DFT results

We ran r²SCAN+U+rVV10 on CrSi₄O₁₁ (#26) and found that its total magnetic moment per atom is 0.00 μ_B/atom.
When Sb₂O₅ (#15) is calculated with diffusion Monte Carlo on cohesion (with LDA's fixed nodes, against r²SCAN+rVV10), the ΔE_coh (DMC − DFT) is -0.08 eV per atom.
When Cr₂W₂O₉ (#14) is calculated with r2SCAN, the average volume per atom is 11.4 Å³/atom.
We ran r2SCAN on the (21-1) surface of Bi2UO6 (P21/c) and found that its ionization energy is 6.46 eV.